Computed values

Calculations on W2TiMoO8 (Cm) with r²SCAN yield a density of states within about 0.4 eV of the Fermi energy of 0.281 states/eV per atom.

Calculations on Mn2Fe3Ni7 (Fmmm) with r²SCAN yield a density of states within about 0.4 eV of the Fermi energy of 0.641 states/eV per atom, a DOS spin polarization near E_F of -51.51 % and a largest local magnetic moment (spin contribution) of 3.368 Bohr magnetons.